{"compound": "ScAg4In", "space_group": "P6/mmm", "method": "r2SCAN", "DOS at the Fermi level [per eV per atom]": 0.54}